Computed values

compound; case; method; remark; result
amorphous GaZnO_x (Ga/Zn = 1/1); "O atom (neighbours Ga at 1.82 Å (which has 4 O), Zn at 2.01 Å (3 O), Zn at 2.07 Å (4 O), Ga at 2.10 Å (5 O); 2.61 Å from the defect) at an O vacancy with one H 2.2 Å away (charge -1; as H on metal; the missing O was bonded to 1 Ga and 3 Zn; the metals nearest to the vacant site are Zn at 1.5 Å, Zn at 1.9 Å, Zn at 2.1 Å, Ga at 2.3 Å and Ga at 3.4 Å)"; LAK ΔSCF on r²SCAN geometries; "not checked against measurements; a learned potential made the glass; the structure isn't a minimum in HSE06; metals trap two of the electrons; without the cell's charged background, about 0.2 eV higher per unit of positive charge"; O 1s BE shift vs. mean O BE of the defect-free film -0.62 eV
zircon (ZrSiO4); interstitial H adjacent to substitutional La on the Zr site (H_i–La_Zr), charge 0, atom: O with 1 H at 0.99 Å, 1 Si at 1.70 Å, 1 Zr at 2.37 Å and 1 La at 2.59 Å, 1.0 Å from the defect; r²SCAN ΔSCF; such values missed their lab check; "O 1s core-level shift (CLS) referenced to the ideal bulk crystal 2.37 eV; O 1s initial-state CLS vs. defect-free bulk 1.77 eV; screening contribution to the O 1s binding-energy shift with respect to the pristine crystal 0.60 eV"
Ga2O3 in the amorphous state; "O atom (neighbours Ga at 1.83 Å (which has 5 O), Ga at 1.92 Å (5 O), Ga at 1.93 Å (5 O); 2.35 Å from the defect) at interstitial H (charge -1; as H on metal; nearest metals Ga at 1.6 Å, Ga at 2.0 Å, Ga at 2.7 Å, Ga at 2.9 Å and Ga at 2.9 Å)"; HSE06 ΔSCF on r²SCAN geometries; "not checked against measurements; a learned potential made the glass; usually not the lowest form at this charge; without the cell's charged background, about 0.2 eV higher per unit of positive charge"; O 1s BE shift vs. mean O BE of the defect-free film -0.76 eV
sandwich of non-crystalline SiO2 between TiN(001) slabs (oxygen content raised by 1.7 atoms per nm²); "added O atom (bonded to 6 Ti at 2.15 to 2.27 Å; 4.2 Å into the electrode from the electrode's outer plane) at O on N's site (4.2 Å into the electrode from the electrode's outer plane) in a stack"; r²SCAN ΔSCF; "atoms' shifts narrowly missed their lab check; one small model of the interface; the shift's zero is unsure by a few tenths of an eV; includes this model's interface dipole"; O 1s CLS vs. the mean BE 3–5.5 Å from the metal in defect-free a-SiO2 -1.19 eV
a-SiO2 on a-InGaZnO4; "O atom (bonded to 1 H at 0.99 Å, 1 Si at 1.69 Å and 1 Zn at 2.05 Å; bonded to the added H; 0.2 Å into the amorphous InGaZnO4 from the interface) at an O vacancy with added H and F (charge +2; 0.3 Å into the amorphous InGaZnO4 from the interface) in a stack"; HSE06 ΔSCF; "atoms' shifts narrowly missed their lab check; one small model of the interface; includes a wider rearrangement of the stack"; core-level shift (CLS) of O 1s from its mean binding energy inside the pristine (defect-free) amorphous InGaZnO4 3.61 eV
orthorhombic Hf0.5Zr0.5O2 slab between the (111) surfaces of two TiN electrodes; "O atom (bonded to 2 Ti at 2.14 to 2.33 Å and 3 Zr at 2.22 to 2.37 Å; 2.4 Å from the defect's centre; 1.5 Å outside the electrode's outer plane that the polarization points towards) at a Ti vacancy (in the electrode's outer plane that the polarization points towards) in a stack"; r²SCAN ΔSCF; "atoms' shifts narrowly missed their lab check; one small model of the interface; atoms move off their sites; the stack's own moments are left out; the shift's zero is unsure by a few tenths of an eV"; oxygen 1s binding-energy shift relative to the mean line of defect-free orthorhombic Hf0.5Zr0.5O2 atoms 3 to 5.5 Å from the metal -0.24 eV
monoclinic HfO2(001) film on an amorphous SiO2 substrate; "O atom (bonded to 3 Hf at 2.02 to 2.22 Å; 2.2 Å from the defect's centre; 3.1 Å into the monoclinic HfO2 from the interface) at an O vacancy (charge +2; 2.5 Å into the monoclinic HfO2 from the interface) in a stack"; PBEsol ΔSCF on HSE06 geometries; "atoms' shifts narrowly missed their lab check; one small model of the interface"; "O 1s core-level shift relative to the mean binding energy inside the defect-free monoclinic HfO2 0.61 eV; initial-state component of the O 1s CLS vs. the mean line in the interior of pristine m-HfO2 0.56 eV; final-state (screening) contribution to the O 1s binding-energy shift with respect to the mean peak position inside the monoclinic HfO2 without the defect 0.05 eV"
a-Al2O3 on a-InGaZnO4; "O atom (bonded to 1 Zn at 1.93 Å, 2 Ga at 1.99 to 2.10 Å and 1 In at 2.14 Å; 2.4 Å from the defect's centre; 3.9 Å into the amorphous InGaZnO4 from the interface) at an O vacancy (charge 0; 3.9 Å into the amorphous InGaZnO4 from the interface) in a stack"; HSE06 ΔSCF; "atoms' shifts narrowly missed their lab check; one small model of the interface; includes a wider rearrangement of the stack"; ΔBE (O 1s, same atom, with defect minus without) -0.31 eV
(001)-oriented monoclinic HfO2 between (001)-oriented TaN electrodes; "O atom (bonded to 4 Hf at 2.12 to 2.21 Å; 2.6 Å from the defect's centre; 4.6 Å into the monoclinic HfO2(001) from the electrode's outer plane) at an O vacancy (2.0 Å into the monoclinic HfO2(001) from the electrode's outer plane) in a stack"; LAK ΔSCF on r²SCAN geometries; "atoms' shifts narrowly missed their lab check; one small model of the interface; the stack has a lower, rebuilt form; atoms move off their sites; the shift's zero is unsure by a few tenths of an eV"; O 1s CLS vs. the average BE 3–5.5 Å from the metal in defect-free m-HfO2(001) 0.62 eV
α-cristobalite SiO2(101) with 4.9 single silanols per nm²; "O atom (in C4H12NO3Si; bonded to 2 O; accepting an H bond from O) of the adsorbed product of the step O-SiH2(NHtBu)* + O3 → O-SiH(NHtBu)(OOOH)* (earlier: SiH2(NHtBu)2 binds at O-H and loses NHtBu as tBuNH2), coverage 0.61 per nm²"; r²SCAN ΔSCF on r²SCAN+rVV10 geometries; "not checked against measurements; the product may have lower forms; less sure, as electrons probably drifted into a level that the hole pulls down"; "O 1s CLS vs. O bonded to 2 O in gas-phase O3 -6.26 eV; final-state part of the O 1s core-level shift relative to O bonded to 2 O in gas-phase O3 -1.98 eV"
amorphous indium gallium zinc oxide with an atomic ratio of In:Ga:Zn = 2:1:3; "O atom (neighbours In at 2.07 Å (which has 5 O), In at 2.12 Å (4 O), In at 2.16 Å (5 O); 2.63 Å from the defect) at interstitial H (charge -1; as H on metal; nearest metals Ga at 1.6 Å, In at 2.1 Å, In at 2.9 Å, Zn at 3.4 Å and Ga at 3.7 Å)"; r²SCAN ΔSCF; "not checked against measurements; a learned potential made the glass; usually not the lowest form at this charge; includes a lasting rearrangement of the glass; without the cell's charged background, about 0.2 eV higher per unit of positive charge"; O 1s BE shift vs. mean O BE of the defect-free film -0.89 eV
a-HfO2 on a-InGa3Zn2O8; "O atom (bonded to 1 Al at 1.94 Å, 1 Ga at 2.10 Å and 2 Hf at 2.27 to 2.28 Å; bonded to the added Al; 0.9 Å into the amorphous InGa3Zn2O8 from the interface) at Al on Ga's site with added H (charge +1; 1.4 Å into the amorphous InGa3Zn2O8 from the interface) in a stack"; PBEsol ΔSCF on HSE06 geometries; "atoms' shifts narrowly missed their lab check; one small model of the interface"; "ΔBE (O 1s, same atom, with defect minus without) 0.23 eV; initial-state component of the O 1s CLS vs. the same atom in the defect-free cell 0.09 eV; contribution of final-state screening to the oxygen 1s XPS shift compared with the same atom without the defect 0.14 eV"